Simulation summary

formula; symmetry; theory; remark; magnetic moment per atom [μ_B/atom]
TlBaLaCuO5; C2; r2SCAN meta-GGA; -; 0.00
YHfFe4; F-43m; r2SCAN meta-GGA; -; 1.17
Li2PbF6; #150; HSEsol; -; 0.00
CaSiN2; #122; r²SCANh; -; 0.00
Mo3Mn4Al; #166; r2SCAN meta-GGA; -; 1.02
CsAg4BaTe4; #123; r²SCAN+rVV10; -; 0.00
K2NaAlH5; C2; r2SCAN meta-GGA; -; 0.00
ZnS2O7; #5; r2SCAN meta-GGA; -; 0.00
PrBi6Te; #129; r2SCAN meta-GGA; 4f moments left out; 0.00
Ti2V3C3N2; I4/mmm; r2SCAN meta-GGA; -; 0.00
Ba2Mg3As2Te2; #10; r²SCAN+rVV10; -; 0.00
MgOsO4; I41md; r2SCAN meta-GGA; -; 0.00
AsP; P213; DFT (PBE); -; 0.00
Cu3ScS4; R3m; r2SCAN meta-GGA; -; 0.00
CoO2; I41/amd; r2SCAN meta-GGA; -; 0.34
Tl3VO4; #40; r2SCAN meta-GGA; -; 0.00